First-principles data

r2SCAN gives the (100) facet of YRuO<sub>3</sub> (space group Pnma, orthorhombic) (film 8.7 angstroms in thickness) a γ<sub>surf</sub> of 1.66 J/m^2.

SG4 predicts that Ta<sub>Zr</sub> in Zr<sub>2</sub>SnSiTe<sub>2</sub> (space group P-4m2, tetragonal) (1 of 8 replaced) has a substitution energy E<sub>sub</sub> of 2.10 eV.

WC predicts that the (110) facet of MgSc<sub>3</sub>Ru<sub>2</sub> (space group P4/mmm, tetragonal) (film 9.1 angstroms in thickness) (remark: doubtful: it includes the strain energy of another functional's geometry) has a γ<sub>surf</sub> of 1.68 J/m^2.

HSE06 gives the (10-10) surface of Y3PdAl3Si2 (space group P-62m) (5.9 Å film) a DOS within ~0.2 eV of E<sub>F</sub> of 0.280 states/eV per atom.

HSE06 gives ordered Rb₀.₂K₀.₈F (space group C2/m) an enthalpy of formation of -2.78 eV/atom.

PBEsol predicts that Mg2Cu3P (space group P63/mmc) has an elastic stiffness c33 of 217.1 GPa, an elastic stiffness c44 of 53.42 GPa, a ν<sub>H</sub> of 0.274, a longitudinal sound speed in the polycrystalline material of 5.787 km s⁻¹, a polycrystalline shear wave velocity of 3.228 km s⁻¹ and a Θ<sub>D</sub> (elastic) of 447.2 K.

PBEsol predicts that the (0001) facet of La<sub>3</sub>Co<sub>3</sub>Sb (space group P6<sub>3</sub>/m, hexagonal) (film 6.4 angstroms in thickness) has a mean nearest-neighbour distance of 2.338 Å, a geometric slab thickness excluding atomic radii of 4.385 Å and a shortest nearest-neighbor distance of 2.091 Å.

r2SCAN predicts that TaV<sub>2</sub>Si<sub>6</sub> (space group C222, orthorhombic) has a unit-cell parameter a of 4.651 Å, a cell length b of 7.980 Å and a lattice constant c of 6.405 Å.